First-principles data

When Ti2Pt2GeSi (P-4m2) is calculated with vdW-DF-C09 (remark: doubtful: it includes the strain energy of another functional's geometry), the formation energy per atom is -0.88 eV atom⁻¹.
We ran PET-MAD-S 1.6 (machine-learned potential) on Mg7Se2Te5 (R3m) and found that its V/N is 31.5 Å^3/atom.
We ran DFT-PBEsol on CsScSe2 (R-3m) and found that its directionally averaged hole effective mass (harmonic mean) is 0.372 m_e, its Voigt–Reuss–Hill shear modulus is 25.86 GPa, its modulus of elasticity (Hill average) is 64.50 GPa, its elastic stiffness c11 is 74.17 GPa and its elastic stiffness c12 is 21.62 GPa.
When KLuSe2 (P-3m1) ((10-10) plane strained biaxially by +1%) is calculated with DFT (r2SCAN), the c-axis length is 7.885 Å, the ρ is 5.393 g/cm3, the average nearest-neighbor distance is 2.959 Å, the minimum first-shell coordination distance d_min of K is 3.350 Å, the maximum first-shell K–neighbour separation r_max is 3.351 Å and the strain perpendicular to the (10-10) plane is -0.528 %.
When Cs4KCuO2Te (P4/mmm) is calculated with DFT (r2SCAN), the me* is 0.49 m_e.
When GaB2As3 (I-4m2) is calculated with SCAN0, the calculated Eg (direct) is 2.002 eV.
When Na2LiMoF6 (Fm-3m) is calculated with r2SCAN+D3(BJ), the largest on-site spin moment is 1.922 μB.
When Ti2MoZr6N3 (C2/m) (-2% uniaxial strain along [010]) is calculated with DFT-PBEsol, the V/N is 16.2 Å^3/atom.
We ran DFT-PBEsol on KAlSeS (C2) and found that its direction-averaged optical dielectric constant is 3.434 and its orientationally averaged refractive index in the long-wavelength limit is 1.853.
We ran DFT (r2SCAN) on ZrPtGeSi (Pmn21) (remark: doubtful: the result may have an error that comes from the set-up or the analysis) and found that its mean distance d_avg of the 7 nearest atoms from the Pt site is 2.659 Å.
When Pt3Al (Pm-3m) ((001) plane strained biaxially by -1.2%) is calculated with DFT (r2SCAN), the density of states N(E) averaged over approximately EF ± 0.2 eV is 0.640 states/eV per atom, the average vF is 4.063 10⁵ m/s, the elastic strain energy is 4.918 meV atom⁻¹ and the direction-averaged in-plane stress σip (positive for tension) is -4.556 GPa.
When Ba2ZnSeO6 (Fm-3m) ((001) plane strained biaxially by +1.2%) is calculated with DFT (r2SCAN), the elastic strain energy is 0.879 meV atom⁻¹ and the direction-averaged in-plane stress σip (positive for tension) is 0.866 GPa.
When L12 Pt3Cd is calculated with rSCAN, the V/N is 16.1 Å^3/atom.
When Li2YAlSeS3 (Pm) is calculated with DFT (r2SCAN), the V/N is 19.0 Å^3/atom.
We ran MACE-MPA-0 (machine-learned potential) on Ca2Zn3 (Immm) and found that its formation energy per atom is -0.27 eV atom⁻¹.
When RbCsPtC2 (P3m1) is calculated with hybrid DFT (HSE06), the calculated Eg (direct) is 1.950 eV.